Formula & Space group & Case & Theory & Remark & Result \\
\hline
rock-salt PbSe & Fm$\bar{3}$m & (111) biaxial strain, ε = +1% & GFN1-xTB (tight binding) & - & ΔE vs. the undeformed cell 1.347 meV/atom; average in-plane stress (tensile positive) 0.806 GPa \\
AgCuMg & Imma & - & EAM (force field) & - & bulk modulus K 82 GPa \\
MoReS$_{4}$ & - & atomically thin sheet, in-plane uniaxial ε = -0.8%, ⊥ shortest lattice translation & PBE & - & electron work function 4.28 eV \\
RuSi$_{4}$W & C2/m & - & BLYP & - & D(E) averaged from about 0.2 eV below to about 0.2 eV above E$_{F}$ 0.380 states/eV per atom \\
trigonal Se & P3$_{2}$21 & (0001) biaxial strain, ε = -0.5% & PBE+D3(BJ) & doubtful: it relaxed to a cell whose proportions differ from the given one's by over 8% & ΔE vs. the undeformed cell 0.165 meV/atom; average in-plane stress (tensile positive) -0.158 GPa \\
fluorite-type CoSi2 & Fm-3m & +1% uniaxial strain along [111], other dimensions held & r2SCAN & - & D(E) averaged from about 0.2 eV below to about 0.2 eV above E$_{F}$ 0.323 states/eV per atom; average band velocity magnitude at E$_{F}$ 7.858 10⁵ m/s; ΔE vs. the undeformed cell 1.300 meV/atom; uniaxial stress σ (positive in tension) 3.214 GPa \\
ReO3-type O$_{3}$W & - & (110) biaxial strain, ε = -0.8% & PET-OMat-S (machine-learned potential) & without LO-TO splitting & highest phonon wavenumber at q = 0 (without LO–TO splitting) 746 cm-1 \\
Ga4P3Sb & Amm2 & +1.5% uniaxial strain along [100] & PBE & - & average volume per atom 23.2 Å^3/atom \\